Mn3Cr5O16 (Cm)
functional: r²SCAN+U
NN Cr–O separation: 1.85 Å
NN Mn–O separation: 1.87 Å

Cs2Cu(SeO4)2 (P-1)
functional: r²SCAN shifted to the HSE06 gap
static index of refraction (electronic only): 1.58
optical permittivity ε_opt: 2.50
n at 589 nm: 1.60
optical birefringence (λ → ∞): 0.067
Δn at 589 nm: 0.078
Abbe's number: 46

Ag2CrO2 (P-3m1)
functional: r²SCAN+U
imaginary part of the interband dielectric function at 0.5 eV: 14
imaginary part of the interband dielectric function at 0.75 eV: 24
imaginary part of the interband dielectric function at 1 eV: 10
imaginary part of the interband dielectric function at 1.25 eV: 3.5
imaginary part of the interband dielectric function at 1.5 eV: 1.4
imaginary part of the interband dielectric function at 2 eV: 1.5

RbLiNpCl6 (P-31c)
functional: r²SCAN+U
volume: 32.1 A^3/atom

Sn2GeF6 (P-1)
functional: r2SCAN meta-GGA
Ge 4p orbital occupancy per atom: 1.0
centroid of the occupied Ge 4p PDOS (E_VBM = 0): -3.66 eV
F 2p orbital occupancy per atom: 5.6
centroid of the occupied F 2p PDOS (E_VBM = 0): -4.33 eV

MgRh4In3 (I4/mmm)
functional: r2SCAN meta-GGA
mean atoms-in-molecules (AIM) charge on Mg: 1.61 e
mean atoms-in-molecules (AIM) charge on Rh: -0.87 e
mean atoms-in-molecules (AIM) charge on In: 0.63 e

Ba2NiUS5 (Cmc2_1)
functional: r²SCAN+rVV10
total magnetic moment per atom: 0.00 μB/atom

Ba3Ac2UAs6 (C2/m)
functional: r²SCAN+rVV10
formation energy from the elements: -1.39 eV/atom

Co5(P2O7)4 (P-1)
functional: HSE06 hybrid DFT
calculated lowest direct bandgap: 0.26 eV

Y2MgGa3 (Fmmm)
functional: r2SCAN meta-GGA
Fermi-level DOS projected onto Y 4d orbitals (per eV per Y atom): 0.80
Fermi-level DOS projected onto Ga 4s orbitals (per eV per Ga atom): 0.018
Fermi-level DOS projected onto Ga 4p orbitals (per eV per Ga atom): 0.24

MgCuGa (Pnma)
functional: r2SCAN meta-GGA
electric field gradient Vzz at Mg: 0.86 ×10²¹ V/m²
electric field gradient asymmetry η at the magnesium nucleus: 0.37
magnitude of the Mg quadrupole coupling constant: 4.14 MHz
max. NQR freq. (Mg): 1.21 MHz
electric field gradient Vzz at Cu: 2.98 ×10²¹ V/m²
electric field gradient asymmetry η at the copper nucleus: 0.53

Tl3Ag(SeO4)2 (P-3m1)
functional: r2SCAN meta-GGA
calculated energy gap: 3.22 eV

Sc7In3 (Immm)
functional: r2SCAN meta-GGA
elastic stiffness C11: 129 GPa
elastic stiffness C12: 33.6 GPa
elastic stiffness C13: 53.1 GPa
elastic stiffness C22: 136 GPa
elastic stiffness C23: 21.8 GPa
elastic stiffness C33: 139 GPa

Sr2NbVO6 (C2/m)
functional: r²SCAN+U
mean atoms-in-molecules (AIM) charge on Sr: 1.63 e
mean atoms-in-molecules (AIM) charge on Nb: 2.80 e
mean atoms-in-molecules (AIM) charge on V: 1.99 e
mean atoms-in-molecules (AIM) charge on O: -1.34 e

ordered Zr0.75Ti0.25Bi (Pmmn)
functional: r²SCAN+rVV10
Bi 6p orbital occupancy per atom: 3.5
occupied Bi 6p band center relative to the Fermi level: -2.92 eV

Ag2Au4Zn5 (P2/m)
functional: r2SCAN meta-GGA
formation energy from the elements: -0.13 eV/atom

K5BaZrAs4 (Cc)
functional: r²SCAN+rVV10
local magnetic moment on Zr: -0.05 μ_B

Sc6Pd5Pt (Immm)
functional: r2SCAN meta-GGA
Re(ε) at 633 nm: -5.4
optical dielectric constant (imaginary part, 633 nm): 5.5

CeEu2B2N4 (Immm)
functional: HSE06 hybrid DFT
calculated energy gap: 0.00 eV

Rh2Bi3 (P63/mmc)
functional: r2SCAN meta-GGA
Rh 4d orbital occupancy per atom: 8.5
occupied Rh 4d band center relative to the Fermi level: -2.29 eV
Bi 6s orbital occupancy per atom: 1.8
occupied Bi 6s band center relative to the Fermi level: -11.19 eV
Bi 6p orbital occupancy per atom: 3.0
occupied Bi 6p band center relative to the Fermi level: -3.48 eV

Y6GaS5 (C2/m)
functional: r2SCAN meta-GGA
imaginary part of the interband dielectric function at 0.5 eV: 26
imaginary part of the interband dielectric function at 0.75 eV: 10
imaginary part of the interband dielectric function at 1 eV: 5.5
imaginary part of the interband dielectric function at 1.25 eV: 6.4
imaginary part of the interband dielectric function at 1.5 eV: 9.4
imaginary part of the interband dielectric function at 2 eV: 7.6

Sr4MgGa (C2/c)
functional: r2SCAN meta-GGA
mean atoms-in-molecules (AIM) charge on Sr: 1.06 e
mean atoms-in-molecules (AIM) charge on Mg: -2.08 e
mean atoms-in-molecules (AIM) charge on Ga: -2.17 e

CsSrUCl6 (P-31c)
functional: r²SCAN+U shifted to the HSE06 gap
energy at which direct absorption first reaches 1 per micrometre: 3.31 eV
calculated offset of the absorption onset above the band gap: 0.01 eV
energy at which direct absorption first reaches 10 per micrometre: 3.64 eV
direct-transition absorption coefficient α(589 nm): 0.00 per μm
photovoltaic efficiency limit of a 0.5 μm film from direct optical transitions: 1.6 %

CaMn2Si4O12 (P1)
functional: r²SCAN+U
mean Bader basin volume V_Bader of Ca: 11.4 Å^3
mean Bader basin volume V_Bader of Mn: 7.9 Å^3
mean Bader basin volume V_Bader of Si: 2.8 Å^3
mean Bader basin volume V_Bader of O: 14.7 Å^3